{"compound": "one Zr atom filling a single Ti vacancy 5.1 Å beneath the Si/Ti-terminated (0001) facet of Ti₅Si₃", "method": "rev-vdW-DF2", "Δz of Zr from the topmost clean-surface atoms (positive outward) [Å]": -5.09, "off-centre displacement of the zirconium atom [Å]": 0.08, "distance from the zirconium atom to its nearest silicon neighbor [Å]": 2.62, "distance from the zirconium atom to its nearest titanium neighbor [Å]": 3.15, "partial charge on Zr from Bader analysis [e]": 0.93, "largest shift in a host atom's position [Å]": 0.10}
{"compound": "one Zr atom filling a single Si vacancy 5.0 Å beneath the Ni/Si-terminated (010) facet of NiSi", "system": "c > a > b cell setting", "method": "rev-vdW-DF2", "Δz of Zr from the topmost clean-surface atoms (positive outward) [Å]": -4.81, "off-centre displacement of the zirconium atom [Å]": 0.34, "distance from the zirconium atom to its nearest nickel neighbor [Å]": 2.44, "distance from the zirconium atom to its nearest silicon neighbor [Å]": 2.82, "partial charge on Zr from Bader analysis [e]": 1.47, "largest shift in a host atom's position [Å]": 0.49}
{"compound": "single Zr impurity on a subsurface Ni site 5.2 Å deep in ferromagnetic Ni(100)", "method": "rev-vdW-DF2", "Δz of Zr from the topmost clean-surface atoms (positive outward) [Å]": -5.11, "off-centre displacement of the zirconium atom [Å]": 0.09, "distance from the zirconium atom to its nearest nickel neighbor [Å]": 2.51, "partial charge on Zr from Bader analysis [e]": 1.39, "change in slab magnetic moment [μB]": -3.8, "largest shift in a host atom's position [Å]": 0.18}
{"compound": "Zr_Ti defect 1.3 Å beneath the Al-terminated (110) surface of Al₃Ti", "method": "rev-vdW-DF2", "Δz of Zr from the topmost clean-surface atoms (positive outward) [Å]": -1.17, "off-centre displacement of the zirconium atom [Å]": 0.08, "distance from the zirconium atom to its nearest aluminum neighbor [Å]": 2.76, "partial charge on Zr from Bader analysis [e]": 0.71, "largest shift in a host atom's position [Å]": 0.08}
{"compound": "Zr in place of one Si atom 4.4 Å below the Co/Si-terminated CoSi(100) surface", "method": "rev-vdW-DF2", "Δz of Zr from the topmost clean-surface atoms (positive outward) [Å]": -4.30, "off-centre displacement of the zirconium atom [Å]": 0.11, "distance from the zirconium atom to its nearest cobalt neighbor [Å]": 2.49, "distance from the zirconium atom to its nearest silicon neighbor [Å]": 2.75, "partial charge on Zr from Bader analysis [e]": 1.34, "largest shift in a host atom's position [Å]": 0.30}